With PBE, we obtain for Ge3Si3N8 in C2 (-0.5% uniaxial strain along [100]) a unit cell dimension a of 9.384 Å, a b-axis lattice constant of 6.704 Å, a c-axis length of 6.603 Å, a mass density of 4.626 g cm⁻³, a mean distance to the closest neighbouring atom of 1.771 Å and a minimum distance from Ge to its nearest neighbors of 1.847 Å. With r²SCAN, we obtain for a 2D sheet of TiSSe (+2.4% in-plane uniaxial strain perpendicular to the shortest lattice vector, other dimensions fixed) a mean distance to the closest neighbouring atom of 2.466 Å, a distance between the outermost atomic planes of 3.061 Å, a minimum distance from Se to its nearest neighbors of 2.574 Å and a largest Se–ligand distance in the first coordination shell of 2.581 Å. Calculations on Na4Mn5O12 in P-3 with PBE+U yield a volume per atom of 11 Å³/atom. With GFN1-xTB (tight binding), we obtain for anatase TiO2 (-3% biaxial strain parallel to (100), zero out-of-plane strain) an energy relative to the unstrained structure of 16.89 meV/atom and a direction-averaged in-plane stress σip (positive for tension) of -9.720 GPa.